Calculated properties

When La6GaSn2 [P-62m] is calculated with PBEsol, the mean density of states in a window of roughly ±0.2 eV centred on EF is 1.024 states/eV per atom, the shear modulus (VRH average) is 21.97 GPa, the isotropic Young's modulus in the Voigt–Reuss–Hill (VRH) scheme is 57.59 GPa, the single-crystal elastic constant C11 is 76.44 GPa, the single-crystal elastic constant C12 is 36.14 GPa and the single-crystal elastic constant C13 is 38.62 GPa.
We ran LDA on Sc3AgIn2 [P4/mmm] and found that its mean density of states in a window of roughly ±0.2 eV centred on EF is 0.851 states/eV per atom.
When the (100) surface of YFePdSi2 [I-4m2] (7.9 Å film) is calculated with PBEsol, the mean density of states in a window of roughly ±0.2 eV centred on EF is 0.685 states/eV per atom, the degree of spin polarisation around EF is -0.93 % and the maximum spin magnetic moment on a single atom is 1.371 Bohr magnetons.
When the (100) surface of ScNiAlN [P4/nmm] (9.9 Å film) is calculated with MS-B86bl, the mean density of states in a window of roughly ±0.2 eV centred on EF is 0.489 states/eV per atom.